Calculated properties

With DFT-PBEsol, we obtain for a V_Te (q = 0) center in Y₂Ni₂Te in P6̄m2, hexagonal (35-atom supercell, referenced to the pure elements) an energy of formation of 3.17 eV. With DFT-PBEsol, we obtain for a (101̄0)-oriented surface of HfCoAl in P6̄2m, hexagonal (film thickness 5.9 Å) a workfunction of 3.68 eV. Calculations on MgAg₂SiS₄ in I4̄2m, tetragonal with r2SCAN0 yield a calculated widest DOS gap near the Fermi level E_F of 3.612 eV and a calculated energy gap between occupied and unoccupied states of 3.612 eV. With DFT-HSE06, we obtain for a Cr_Ag center in Ag₂O₃ in Fdd2, orthorhombic (1 out of 12) an energy of substitution of -3.82 eV. Calculations on a (001)-oriented surface of In₆GaSn₂ in C2/m, monoclinic (film thickness 10.1 Å) with DFT-PBEsol yield a workfunction of 3.84 eV. Calculations on a V_Ni (q = 0) center in Ni₂B in Fm3̄m, cubic (simulation box of 24 atoms) with MS-PBEl yield a density of states N(E) averaged over approximately E_F ± 0.4 eV of 0.369 states/eV per atom. Calculations on Pt₆NiZn₂ in Fmmm, orthorhombic with DFT-PBEsol yield a ΔH_f of -0.28 eV atom⁻¹. With DFT-r2SCAN, we obtain for a (112̄0)-oriented surface of SrRuGe₃ in P6₃/mmc, hexagonal (film thickness 9.2 Å) a density of states N(E) averaged over approximately E_F ± 0.4 eV of 0.538 states/eV per atom.